With HSE06 on r²SCAN geometries, we obtain for a Ga atom (bonded to 4 O; 3.71 Å from the defect) at an O vacancy holding one H (charge -1; as H on metal; the missing O was bonded to 1 In, 1 Ga and 1 Zn; nearest metals Ga at 1.8 Å, Zn at 2.1 Å, In at 2.6 Å, Zn at 3.0 Å and Ga at 3.2 Å) in non-crystalline In–Ga–Zn oxide with [In]:[Ga]:[Zn] = 1:2:1 (remark: such values missed their lab check; a learned potential made the glass; it may ionize in a larger cell; metals trap two of the electrons, and in HSE06 such forms are almost never as stable as charge +1; the sign means little, as η is near 1) a ⁷¹Ga quadrupolar coupling constant C_Q of -17.7 MHz.

Calculations on the reaction Ti(N(CH3)2)3(Cp)* → Ti(N(CH3)2)3* + (Cp)* on Si-terminated C54-TiSi2(111) precovered with 13.2 H per nm² (1.82 nm² cell) with harmonic transition-state theory on RPBE//rev-vdW-DF2 (remark: the surface itself rearranges; the layer rearranges into a lower form than its reference; counts from the reactant's rearranged layer; the top may be too high, as its layer is in a higher form than the reactant's; the search may have missed a lower arrangement of the layer; may include a further rebuilding of the surface; may be too fast, as any rise to the separated fragments isn't counted; the reactant is unbound in this method, so this means little) yield a base-10 logarithm of the forward reaction rate constant in s⁻¹ at 200 °C of -9.2, a base-10 logarithm of the forward reaction rate constant in s⁻¹ at 300 °C of -5.3 and a base-10 logarithm of the forward reaction rate constant in s⁻¹ at 400 °C of -2.6.

Calculations on platinum replacing indium in bixbyite In2O3 (#206) (S6-symmetry In site, charge +2, N↑ − N↓ = 1, free carriers not scattering phonons, 1e20 cm⁻³ defects) with HSE06 (partly with r²SCAN force constants) + T-matrix and Boltzmann transport (remark: the same calculation in r2SCAN missed its lab check on dopants that give free carriers; the defect's scattering is probably a little low; leaves out scattering by the defect's spin or reorientation) yield a κ_L (300 K, boundary MFP 20 nm) of 3.48 W m⁻¹ K⁻¹, a κ_L (300 K, boundary MFP 100 nm) of 5.62 W m⁻¹ K⁻¹ and a κ_L (300 K, boundary MFP 1000 nm) of 9.28 W m⁻¹ K⁻¹.

Calculations on (001)-oriented polar orthorhombic Hf0.5Zr0.5O2 (space group Pca2_1) between short-circuited (110)-oriented tungsten electrodes (8 cation planes thick, ordered alloy, bcc W strained to fit the film, abrupt single-domain model, polarization counted from cubic fluorite, with Ru in place of the metal of the electrode's first plane at its top interface, polarized toward the top interface, at the interface that the polarization points away from) with r²SCAN+rVV10 (remark: not checked against measurements; an electrode reconstructed) yield a number of contacts per unit area between film O and electrode W atoms of 18.9 per nm², a minimum O(film)–W(electrode) interatomic distance d_min of 2.06 Å, an average O(film)–W(electrode) contact distance of 2.18 Å, a number of contacts per unit area between film Zr and electrode W atoms of 13.9 per nm², a minimum Zr(film)–W(electrode) interatomic distance d_min of 2.94 Å and an average Zr(film)–W(electrode) contact distance of 3.44 Å.

With RPBE+D4, we obtain for O diffusion along the coincidence interface of Mo(110) with two sheets of graphene (16:22 surface unit cell match, twist angle 6.2°, graphene strain -0.1% and -2.6%) (remark: the same calculation in r2SCAN missed its lab check; an idealized interface; its electronic state is unsure; its dispersion energy is unsure) an activation enthalpy of diffusion in the [-111] direction, including any defect formation enthalpy of 1.43 eV and an activation enthalpy of diffusion in the [1-12] direction, including any defect formation enthalpy of 1.43 eV.

Calculations on an In atom (bonded to 6 O at 2.10 to 2.32 Å) in amorphous In-Zn oxide (In:Zn = 2:1) (defect-free, quenched sample 7) with r²SCAN (remark: such values missed their lab check, which had only other elements; a learned potential made the glass; the sign means little, as η is near 1) yield a ¹¹⁵In quadrupolar coupling constant C_Q of -160 MHz and a η (EFG) of 0.91.

With LAK on r²SCAN geometries, we obtain for an O atom (bonded to 3 In and 1 Zn; to 3 In without the defect; 2.98 Å from the defect) at an O vacancy holding one H (charge -1; as H on metal; the missing O was bonded to 2 In and 2 Zn; nearest metals In at 1.6 Å, In at 2.0 Å, Zn at 2.1 Å, Zn at 3.2 Å and Zn at 3.5 Å) in non-crystalline In–Ga–Zn oxide with [In]:[Ga]:[Zn] = 5:1:3 (remark: such values missed their lab check; a learned potential made the glass; metals trap two of the electrons, and in HSE06 such forms are almost never as stable as charge +1) a NQCC C_Q for ¹⁷O of 3.07 MHz.

Calculations on the polar Pca2₁ phase of HfO2 with 9.38 cat.% Al and 9.38 cat.% V (at zero stress, single quasirandom Hf26Al3V3O64 supercell without domain walls, tensor axes: 1 long axis, 3 along P (P = 0 in fluorite)) with PBEsol (remark: not checked against measurements) yield an elastic stiffness C44 of 65 GPa, an elastic stiffness C55 of 45 GPa and an elastic stiffness C66 of 74 GPa.

Calculations on a single adatom of Cu on Co(0001) with one quarter of its top-layer sites taken by Sb with transition-state theory on r²SCAN+rVV10 with RPBE's prefactor (remark: not checked against measurements; the added element's arrangement is assumed; the prefactor is assumed, and may be tenfold off) yield a rate per path of the adatom exchange mechanism with a surface-layer atom at 25 °C of 0.00013 s⁻¹, a rate per path of the adatom exchange mechanism with a surface-layer atom at 100 °C of 0.23 s⁻¹, a rate per path of the adatom exchange mechanism with a surface-layer atom at 250 °C of 1100 s⁻¹ and a rate per path of the adatom exchange mechanism with a surface-layer atom at 400 °C of 120000 s⁻¹.

Calculations on palladium replacing titanium in rutile O2Ti (#136) (charge +2, spin 1, about Cs symmetry, nucleus: O with 3 Ti at 1.93 to 2.10 Å, 2.69 Å from the atom with the most spin) with HSE06 (remark: a lower, rearranged state exists) yield a ¹⁷O principal hyperfine coupling constant (smallest in magnitude) of -0.15 MHz, a ¹⁷O principal hyperfine coupling constant (middle by magnitude) of -9.54 MHz, an oxygen-17 hyperfine interaction tensor eigenvalue farthest from zero of -10.4 MHz and a core spin-polarisation contribution to A_iso(¹⁷O) of 5.29 MHz.

With HSE06, we obtain for interstitial H (charge 0; as H on metal; nearest metals Zn at 1.7 Å, In at 2.0 Å, Zn at 2.8 Å, Zn at 2.9 Å and Zn at 3.0 Å) in non-crystalline In–Ga–Zn oxide with [In]:[Ga]:[Zn] = 2:1:3 (remark: not checked against measurements; a learned potential made the glass; the structure isn't a minimum in HSE06) an energy above the mean of the adjacent charge states, positive if this form is never stable, only the hydride counted at -1 of 2.05 eV.

With harmonic transition-state theory on r²SCAN+rVV10//rev-vdW-DF2, we obtain for the reaction Ir(MeCp)(chd)* → Ir(chd)* + (MeCp)* on Ir(211) precovered with 7.7 CO per nm² (1.82 nm² cell, chd: 1,3-cyclohexadiene) (remark: the same calculation in rev-vdW-DF2 missed its lab check on clean surfaces' barriers; an adsorbate's ring lies on the surface, and has nearly left its metal; may be too fast, as any rise to the separated fragments isn't counted) a base-10 logarithm of the forward reaction rate constant in s⁻¹ at 200 °C of 11.9, a base-10 logarithm of the forward reaction rate constant in s⁻¹ at 300 °C of 12.2 and a base-10 logarithm of the forward reaction rate constant in s⁻¹ at 400 °C of 12.3.

With rev-vdW-DF2, we obtain for atomic Cu adsorbed on Al-terminated θ-CuAl2(001) precovered with 6.2 C2H5 per nm² (slab area 1.46 × 10⁻¹⁴ cm² per cell) (remark: the surface itself rearranges; the layer rearranges into a lower form than its reference; an adsorbed atom has sunk below the surface) a net Bader charge of the adsorbate of -1.65 e, an adsorption-induced work function change of -0.07 eV and a harmonic ν_max of the adsorbate of 212 1/cm.

With HSE06, we obtain for a Ge vacancy near the interface of SiO2 on Si0.75Ge0.25(110) strained to Si (2.8 Å into the Si0.75Ge0.25 from interface 1, at a site bonded to 4 Si) (remark: one site in one model; a metastable level; the defect moves or rebonds away from this site; a nearby site is lower; a lower state of another sort isn't counted; this method missed its lab check; includes rebonding) a trap energy E_T − E_v in Si0.75Ge0.25 band-edge reference, vertical transition +2 → +1 of -0.12 eV and a ΔQ (+2/+1) of 14.1 amu^½ Å.

With HSE06, we obtain for Mg on Al's site next to N on O's site in theta-Al2O3 (C2/m) (in its lowest form at each charge) (remark: the pair may not be bound; the supercell may bias an open shell's anisotropy; a charge isn't stable at this strain; not checked against measurements) a CTL (0/-1) referenced to the valence band edge, -2% in-plane biaxial strain on (001) of 1.603 eV.

With r²SCAN+rVV10//rev-vdW-DF2, we obtain for the loss of one H atom from adsorbed CH3OH to the Mo(321) surface, leaving CH3O* and H*, at a C6H6 precoverage of 1.2 per nm² (slab area 1.67 × 10⁻¹⁴ cm² per cell) (remark: the same calculation in rev-vdW-DF2 missed its lab check on clean surfaces' barriers) an activation barrier relative to the adsorbed reactant of 0.37 eV and a reverse E_a relative to isolated adsorbed products of 2.37 eV.